1. digallium pentatelluride (Ga2Te5) [#87], Te-site Pt (Pt_Te) (4-fold site), substituted fraction x = 1/20: r2SCAN substitution energy E_sub -0.35 eV
2. Yb3Si5 [#157], Si-site Ga (Ga_Si) (3-fold site), substituted fraction x = 1/15: r2SCAN+SOC (remark: doubtful: it includes the strain energy of another functional's geometry) substitution energy E_sub 0.27 eV
3. NaBa2Ta3O9 [#164], O-site S (S_O) (4-fold site), substituted fraction x = 1/18: MS1 (remark: doubtful: it includes the strain energy of another functional's geometry) substitution energy E_sub 3.71 eV
4. Cs4HF3 [#221], F-site O (O_F), substituted fraction x = 1/12: r2SCAN substitution energy E_sub 4.09 eV
5. Sc2GaAlN4 [#6], Ga-site Zn (Zn_Ga), substituted fraction x = 1/4: PBEsol substitution energy E_sub 2.50 eV
6. GeGa2O4 [#40], Ga-site Cd (Cd_Ga), substituted fraction x = 1/12: r2SCAN substitution energy E_sub 2.71 eV
7. Ni2AgIn [P-6m2], Cu substituting for Ag (site 2 of 3), 1 in 9: OFR2 (remark: doubtful: it includes the strain energy of another functional's geometry) substitution energy E_sub 0.18 eV
8. Mo2S3Se [#160], Se-site P (P_Se) (site 1 of 2), substituted fraction x = 1/6: LDA (remark: doubtful: it includes the strain energy of another functional's geometry) substitution energy E_sub 1.14 eV
9. Ta4SiSe8 [#216], Si-site As (As_Si), substituted fraction x = 1/4: r2SCAN+SOC (remark: doubtful: it includes the strain energy of another functional's geometry) substitution energy E_sub 0.08 eV
10. Cu3BiS4 [#31], Bi-site Sn (Sn_Bi), substituted fraction x = 1/4: r2SCAN substitution energy E_sub -1.06 eV
11. indium monosulfide (InS) [#58], S-site Bi (Bi_S), substituted fraction x = 1/16: r2SCAN+rVV10+SOC (remark: doubtful: it relaxed to a cell whose proportions differ from the given one's by over 8%) substitution energy E_sub 2.86 eV
12. spinel CdIn2O4 [Fd-3m], Co substituting for In, 1 in 8: r2SCAN+rVV10 substitution energy E_sub 1.91 eV
13. InAl3P3As [#1], Al-site Ga (Ga_Al) (site 2 of 3), substituted fraction x = 1/12: LDA (remark: doubtful: it includes the strain energy of another functional's geometry) substitution energy E_sub 0.41 eV
14. A15 V3Au [#223], vanadium-site Ag (Ag_V), substituted fraction x = 1/24: r2SCAN+SOC (remark: doubtful: it includes the strain energy of another functional's geometry) substitution energy E_sub 1.11 eV
15. chalcopyrite CdGeAs2 [I-42d], Ca substituting for Cd, 1 in 10: PBEsol substitution energy E_sub -1.05 eV
16. wolframite-type ScTaO4 [P2/c], Hf substituting for Sc, 1 in 4: HSE06 (remark: doubtful: it includes the strain energy of another functional's geometry) substitution energy E_sub 1.99 eV